Formula & Space group & Case & Theory & Result \\
\hline
tetragonal AgNbHfMg & P4mm, No. 99 & - & DFT-PBEsol & minimum optical phonon frequency ω$_{min}$ at the Γ point (imaginary modes negative) 69.83 cm^-1; 589 nm reflectivity 61.01 %; RI at 589 nm 2.523; optical constant k at λ = 589 nm 3.670; RI at 193 nm 1.214; optical constant k at λ = 193 nm 1.969 \\
trigonal CdSn$_2$Br$_6$ & P-31m, No. 162 & - & DFT (LDA) & minimum optical phonon frequency ω$_{min}$ at the Γ point (imaginary modes negative) -35.49 cm^-1 \\
trigonal In$_4$B$_2$P$_3$As$_3$ & P3m1, No. 156 & - & PET-OMAD-S (machine-learned potential) & minimum optical phonon frequency ω$_{min}$ at the Γ point (imaginary modes negative) 19.13 cm^-1 \\
tetragonal GaCuMg$_2$Se$_4$ & I-4, No. 82 & - & MACE-MPA-0+D3(BJ) (machine-learned potential) & minimum optical phonon frequency ω$_{min}$ at the Γ point (imaginary modes negative) 60.85 cm^-1 \\
trigonal HfNbCPb & P-3m1, No. 164 & - & PET-OMAD-S (machine-learned potential) & minimum optical phonon frequency ω$_{min}$ at the Γ point (imaginary modes negative) 43.17 cm^-1 \\
tetragonal MoLu$_2$O$_6$ & I-42m, No. 121 & - & DFT-PBEsol & minimum optical phonon frequency ω$_{min}$ at the Γ point (imaginary modes negative) 71.87 cm^-1 \\
trigonal In$_2$CuNi$_2$ & P3m1, No. 156 & - & DFT-PBEsol & minimum optical phonon frequency ω$_{min}$ at the Γ point (imaginary modes negative) 77.32 cm^-1 \\
tetragonal PbCu$_7$ & I4/mmm, No. 139 & - & DFT-PBEsol & minimum optical phonon frequency ω$_{min}$ at the Γ point (imaginary modes negative) 53.24 cm^-1 \\
trigonal RhLiCs$_2$F$_6$ & P-3m1, No. 164 & - & DFT-PBEsol & minimum optical phonon frequency ω$_{min}$ at the Γ point (imaginary modes negative) 37.50 cm^-1 \\
cubic CaSi$_2$ & P4$_3$32, No. 212 & - & PET-OMAD-S (machine-learned potential) & minimum optical phonon frequency ω$_{min}$ at the Γ point (imaginary modes negative) 65.36 cm^-1 \\
cubic Pd$_2$La$_2$O$_7$ & Fd-3m, No. 227 & - & DFT-PBEsol & minimum optical phonon frequency ω$_{min}$ at the Γ point (imaginary modes negative) 51.53 cm^-1; Δn (n$_e$ − n$_o$) 0.000 \\
monoclinic C$_2$H$_6$Zn & P2$_1$/c, No. 14 & at 6 GPa & rVV10 & minimum optical phonon frequency ω$_{min}$ at the Γ point (imaginary modes negative) 78.21 cm^-1 \\
trigonal Nb$_3$Si$_5$C$_8$ & P3m1, No. 156 & - & SevenNet-l3i5 (machine-learned potential) & minimum optical phonon frequency ω$_{min}$ at the Γ point (imaginary modes negative) 47.67 cm^-1 \\
cubic Pd$_3$W & Pm-3n, No. 223 & - & PET-OMat-S (machine-learned potential) & minimum optical phonon frequency ω$_{min}$ at the Γ point (imaginary modes negative) 53.26 cm^-1 \\
orthorhombic C$_6$H$_{10}$N$_2$O$_4$ & Ibam, No. 72 & at 4.5 GPa & HSE06+D3(BJ) & minimum optical phonon frequency ω$_{min}$ at the Γ point (imaginary modes negative) 85.65 cm^-1 \\
tetragonal Gd$_2$Ba$_3$Se$_6$ & I4/mmm, No. 139 & - & MACE-MPA-0 (machine-learned potential) & minimum optical phonon frequency ω$_{min}$ at the Γ point (imaginary modes negative) -33.34 cm^-1 \\
orthorhombic AlHf$_2$Si$_2$ & Immm, No. 71 & - & PET-OMat-S (machine-learned potential) & minimum optical phonon frequency ω$_{min}$ at the Γ point (imaginary modes negative) 82.10 cm^-1 \\
hexagonal V$_3$Hf$_2$N$_5$ & P-6m2, No. 187 & - & SevenNet-l3i5 (machine-learned potential) & minimum optical phonon frequency ω$_{min}$ at the Γ point (imaginary modes negative) 56.81 cm^-1 \\
hexagonal CdZnCe & P-62m, No. 189 & - & MACE-MPA-0 (machine-learned potential) & minimum optical phonon frequency ω$_{min}$ at the Γ point (imaginary modes negative) 64.46 cm^-1 \\
tetragonal FeMn$_2$Nb & P4/mmm, No. 123 & - & SevenNet-0 (machine-learned potential) & minimum optical phonon frequency ω$_{min}$ at the Γ point (imaginary modes negative) 114.4 cm^-1 \\
monoclinic Ga$_2$Li$_2$S$_3$Te & C2, No. 5 & - & DFT-PBEsol & minimum optical phonon frequency ω$_{min}$ at the Γ point (imaginary modes negative) 77.16 cm^-1 \\
trigonal NbTaTi & P3m1, No. 156 & - & MACE-MPA-0 (machine-learned potential) & minimum optical phonon frequency ω$_{min}$ at the Γ point (imaginary modes negative) 99.84 cm^-1 \\
C6H18B3Cl6N3Ge3 & R3c & - & rVV10 & minimum optical phonon frequency ω$_{min}$ at the Γ point (imaginary modes negative) 34.29 cm^-1 \\
hexagonal CuLaGe & P-6m2, No. 187 & - & vdW-DF3-opt1 & minimum optical phonon frequency ω$_{min}$ at the Γ point (imaginary modes negative) 95.58 cm^-1 \\